{"formula": "ScAlO3", "sg": "R3c", "experiment": "ScAlO3 (orthorhombic perovskite, Pnma): bulk modulus 218 GPa (298 K)", "xc": "MACE-MPA-0 (machine-learned potential)", "bulk modulus K [GPa]": 180}
{"formula": "LiBrF4", "sg": "I-4", "xc": "TASK", "electron band mass [m₀]": 3.59}
{"formula": "CsRbNa2BrCl3", "sg": "Cm", "xc": "M11", "computed Eg (direct) [eV]": 9.636}
{"formula": "MnFe7N2", "sg": "I4/mmm", "xc": "PET-OMat-S (machine-learned potential)", "remark": "not the ground state; without LO-TO splitting", "top zone-centre optical mode [cm-1]": 616}
{"formula": "LaY4Ag", "sg": "P4/mmm", "xc": "DFT (PBEsol)", "basal-plane ρλ [10⁻¹⁶ Ω m²]": 12.59, "bulk resistivity × MFP, c direction [10⁻¹⁶ Ω m²]": 20.98, "ν_VRH": 0.298, "polycrystalline longitudinal sound velocity [km/s]": 3.553, "transverse elastic wave velocity in the polycrystal [km/s]": 1.907, "Debye temperature derived from elastic moduli [K]": 206.2}
{"formula": "MnIrPtAl", "sg": "F-43m", "xc": "HSE06 hybrid DFT", "computed VBM–CBM gap [eV]": 0.00}
{"formula": "InAl3N3As", "sg": "P3m1", "xc": "PET-OMAD-S (machine-learned potential)", "volume [A^3/atom]": 14.2}
{"formula": "LiHgBiF6", "sg": "P3", "xc": "AM05", "computed VBM–CBM gap [eV]": 3.03}
{"formula": "Pt9Al2Ga", "sg": "P-3m1", "xc": "HSE06 hybrid DFT", "formation energy from the elements [eV/atom]": -0.76}
{"formula": "TiSn2Se6", "sg": "C2/m", "case": "-3% biaxial strain in the (001) plane", "xc": "rVV10", "remark": "without LO-TO splitting", "top zone-centre optical mode [cm-1]": 251}
{"formula": "CaAg2GeS4", "sg": "I222", "case": "+1.5% uniaxial strain along [100]", "xc": "r²SCAN+D3(BJ)", "E(ε) − E(0) [meV atom⁻¹]": 0.815, "σ_uniaxial (tensile > 0) [GPa]": 0.803}
{"formula": "Li4HfS4", "sg": "I-42m", "xc": "r2SCAN meta-GGA", "orientationally averaged effective hole mass (harmonic average) [m₀]": 1.615}
{"formula": "AgCuAl6", "sg": "Cmmm", "xc": "DFT (PBEsol)", "remark": "without LO-TO splitting", "top zone-centre optical mode [cm-1]": 336}
{"formula": "AgSn3", "sg": "R-3m", "xc": "DFT (PBEsol)", "volume [A^3/atom]": 25.1}
{"formula": "TiMo2Nb3C3", "sg": "R3", "xc": "r2SCAN meta-GGA", "ρ [g/cm^3]": 7.679, "mean nearest-neighbour distance [Å]": 2.138, "cell parameter a [Å]": 5.349, "c lattice constant [Å]": 14.52, "average of the 3 shortest interatomic distances from the Mo site [Å]": 2.120}
{"formula": "NiAs-type SnCu", "sg": "P63/mmc", "case": "+1.5% shear strain between [0001] and [11-20]", "xc": "r2SCAN meta-GGA", "electronic DOS in a window of about ±0.2 eV centered on the Fermi energy [states/eV per atom]": 0.317, "Fermi velocity averaged over the Fermi surface [10⁵ m/s]": 11.82, "E(ε) − E(0) [meV atom⁻¹]": 0.651, "shearing stress (τ) [GPa]": 0.789}
{"formula": "IrRh2Pt", "sg": "I4/mmm", "xc": "r2SCAN meta-GGA", "volume [A^3/atom]": 14.2}
{"formula": "InGa5As6", "sg": "R3", "xc": "PET-MAD-S 1.6 (machine-learned potential)", "C44 [GPa]": 30.60, "ν_VRH": 0.247, "Vickers hardness HV from an empirical formula [GPa]": 5.647, "polycrystalline longitudinal sound velocity [km/s]": 4.572, "transverse elastic wave velocity in the polycrystal [km/s]": 2.651, "Debye temperature derived from elastic moduli [K]": 304.8}
{"formula": "ScMn5", "sg": "F-43m", "xc": "HSE06 hybrid DFT", "remark": "not the ground state; doubtful", "bulk modulus K [GPa]": 53}
{"formula": "HfNb2O4", "sg": "I41/amd", "xc": "r2SCAN meta-GGA", "computed VBM–CBM gap [eV]": 0.00}
{"formula": "W6IrAl", "sg": "Pm-3", "xc": "r²SCAN+SOC", "formation energy from the elements [eV/atom]": -0.05}
{"formula": "YLa2Ga3", "sg": "P4/mmm", "xc": "MACE-MPA-0 (machine-learned potential)", "remark": "without LO-TO splitting", "top zone-centre optical mode [cm-1]": 138}
{"formula": "RbBaCO3F", "sg": "P-6m2", "xc": "vdW-DF3-opt2", "volume [A^3/atom]": 19.0}
{"formula": "InGaTlSb3", "sg": "Cc", "xc": "r2SCAN meta-GGA", "wavenumber of the lowest-lying optical phonon at the Brillouin zone centre (negative if imaginary) [cm-1]": 29.57}
{"formula": "2H-AgAlO2", "experiment": "AgAlO2 (orthorhombic β, Pna21): band gap 2.95 eV", "xc": "HSE06 hybrid DFT", "computed VBM–CBM gap [eV]": 2.89}
{"formula": "LaCo2B2", "sg": "Fddd", "xc": "r2SCAN meta-GGA", "e-ph coupling constant": 0.366, "electron mean free path at 300 K [nm]": 5.321}
{"formula": "TiMnTe4", "sg": "P-3m1", "case": "+0.75% shear strain between [11-20] and [0001]", "xc": "HSE06 hybrid DFT", "computed VBM–CBM gap [eV]": 0.00}
{"formula": "LN-type ZnTiO3", "xc": "DFT (PBEsol)", "volume [A^3/atom]": 10.2}
{"formula": "MgCdSi2S6", "sg": "R3", "xc": "MACE-MPA-0 (machine-learned potential)", "bulk modulus K [GPa]": 71}
{"formula": "Sr2ScNbO6", "sg": "Fm-3m", "xc": "HSE06 hybrid DFT", "computed Eg (direct) [eV]": 4.330}
{"formula": "Ta3Al5", "sg": "Cmmm", "xc": "DFT-LDA", "formation energy from the elements [eV/atom]": -0.23}
{"formula": "L12 Ni3Fe", "sg": "Pm-3m", "case": "-1.2% biaxial strain in the (001) plane", "xc": "HSE06 hybrid DFT", "remark": "without LO-TO splitting", "top zone-centre optical mode [cm-1]": 310}